Crystal; Space group; Case; Theory; Remark; Specific surface energy [J m⁻²]
Mg2SnSiN4; Pc; (210) facet; r²SCAN; may be polar; 1.97
CuHgZnBeAlTe5; C2; (010) surface; r2SCAN+rVV10; -; 0.48
HgAs2O6; P-31m; (11-20) facet; r²SCAN; -; 0.67
orthorhombic perovskite LaGaO3; -; (101) facet; r²SCAN; perhaps lowered by a distortion; 1.41
BiNiFeSbS2; P2_1; (10-2) facet; r2SCAN+rVV10; -; 0.77
LiCuAl intermetallic; Imma; (121) facet; r²SCAN; -; 1.18
zirconium cobalt silicide (ZrCo2Si2); I4/mmm; (105) facet, no spin; r²SCAN; -; 2.30
Mg2Al4B2O11; C2/c; (001) facet; r²SCAN; -; 0.99
BPO4NH3; P1; (01-1) surface; r2SCAN+D4; may be polar; 0.86
ordered In0.5Al0.5As; Pna2_1; (100) facet; r2SCAN+rVV10; -; 0.74
niobium gallium silicide (NbGaSi); Cmcm; (151) facet; r²SCAN; -; 1.76
potassium zinc phosphide (KZnP); P6_3/mmc; (11-23) facet; r²SCAN; -; 0.55
barium platinum hydride (Ba2PtH4); Pbcm; (001) facet; r²SCAN; -; 0.41
CsSr3Cu11AuO16; C2/m; (110) facet; r²SCAN; may be polar; 0.62
ordered In0.25Al0.75Sb; Pmn2_1; (110) facet; r2SCAN+rVV10; -; 0.64
scheelite-type RbReO4; -; (111) facet; r2SCAN+rVV10; -; 0.32